DFT results

Calculations on tetragonal ordered Hf0.5Zr0.5O2 (P-4m2, #115) (+1% uniaxial strain along [001]) with DFT-r2SCAN yield an electron band mass of 0.95 m_e.
Calculations on a sheet of WMoTe4 (+0.8% biaxial strain in its plane) with DFT-PBE yield an electron band mass of 0.40 m_e.
Calculations on CaZn2S2Se (Imm2) with GLLB-SC yield an electron band mass of 0.27 m_e.
With PBE+D3(BJ), we obtain for trigonal HgAl2SiO6 (P-3m1, #164) (remark: doubtful: the gap is so narrow that the bands may be inverted) an electron band mass of 0.29 m_e.
With DFT-PBE, we obtain for rhombohedral Y3In2N5 (R-3m, #166) an electron band mass of 0.50 m_e.
With DFT-r2SCAN, we obtain for tetragonal ordered Cd0.2Zn0.8O (I-4m2, #119) (on the lattice of MgZn4O5) an electron band mass of 0.15 m_e.
With DFT-r2SCAN, we obtain for tetragonal ScSi2NbO8 (I-4m2, #119) an electron band mass of 2.10 m_e.
Calculations on monoclinic InGa2AlO6 (Cm, #8) with DFT-PBE yield an electron band mass of 0.25 m_e.
Calculations on tetragonal Sr2TiSnO6 (I4/m, #87) (-1.5% biaxial strain in the (100) plane) with optB88-vdW (remark: doubtful) yield an electron band mass of 0.58 m_e.
Calculations on an atomically thin sheet of CaI2 with DFT-PBE yield an electron band mass of 0.67 m_e.
With PBEsol+D3, we obtain for orthorhombic ordered Ge0.5Si0.5O2 (P2_12_12, #18) an electron band mass of 0.33 m_e.
With DFT (LDA), we obtain for cubic NaTaO3 (Pm-3m) (+3% shear strain between [110] and [001]) an electron band mass of 0.38 m_e.
With rSCAN, we obtain for monoclinic SnGe2SiO8 (Pm, #6) (-1.5% uniaxial strain along [010]) an electron band mass of 0.29 m_e.
Calculations on K4Cl3Br (Pmmm) (-2.4% biaxial strain in the (010) plane) with DFT (LDA) yield an electron band mass of 0.35 m_e.
Calculations on cubic PbTi2SnO6 (Fm-3m, #225) with DFT-r2SCAN (remark: doubtful) yield an electron band mass of 0.69 m_e.
Calculations on BaSrZr2O6 (P4/mmm) (at 4.5 GPa) with TPSS yield an electron band mass of 0.49 m_e.
With rev-vdW-DF2, we obtain for hexagonal Ga2NCl (P-6m2, #187) (remark: doubtful: the gap is so narrow that the bands may be inverted) an electron band mass of 0.67 m_e.
With DFT-PBE, we obtain for orthorhombic KBiSn2O6 (Amm2, #38) (+2% uniaxial strain along [010]) an electron band mass of 0.32 m_e.
With GLLB-SC, we obtain for TaVO5 (Pmm2) an electron band mass of 2.59 m_e.
With GLLB-SC, we obtain for orthorhombic Li4TiO4 (Cmcm, #63) (+1% uniaxial strain along [001]) (remark: doubtful: the k-points may have missed a band edge, or a crossing of bands) an electron band mass of 4.88 m_e.
With DFT-r2SCAN, we obtain for rhombohedral In2O3 an electron band mass of 0.19 m_e. In experiments on In2O3 (cubic, Ia-3), the electron mass is 0.3 m_e.
Calculations on trigonal ScGe2SbTe5 (P3m1, #156) (-0.75% biaxial strain in the (0001) plane) with DFT-r2SCAN yield an electron band mass of 0.19 m_e.
With DFT-PBE, we obtain for orthorhombic Pb2ZrTiO6 (Amm2, #38) (-0.75% biaxial strain in the (001) plane) (remark: doubtful) an electron band mass of 0.34 m_e.
With MS2, we obtain for monoclinic Tl2Y2S3O (Pm, #6) an electron band mass of 0.64 m_e.
With DFT (LDA), we obtain for cubic Ba2TiSnO6 (Fm-3m, #225) an electron band mass of 0.47 m_e.
Calculations on alpha-GaPO4 (P3121) with GLLB-SC yield an electron band mass of 0.54 m_e.
Calculations on tetragonal Ga2MoO6 (P4_2/mnm, #136) with DFT-PBE yield an electron band mass of 0.62 m_e.
With DFT-PBE, we obtain for tetragonal LaCuOTe (P4/nmm, #129) (+6.75% shear strain between [110] and [001]) (remark: doubtful) an electron band mass of 1.24 m_e.
Calculations on CSi3O8 (Cmmm) with DFT-r2SCAN yield an electron band mass of 0.55 m_e.
With PBE+D3(BJ), we obtain for monoclinic WSSe (Cm, #8) (+1.6% biaxial strain in the (100) plane) an electron band mass of 0.47 m_e.
With r²SCAN+D3(BJ)-ATM, we obtain for monoclinic CuAsCl4 (C2/m, #12) (remark: doubtful) an electron band mass of 0.75 m_e.
Calculations on monoclinic ordered GaAs0.5P0.5 (Cm, #8) (-2% uniaxial strain along [001]) with revPBE+D3 yield an electron band mass of 0.16 m_e.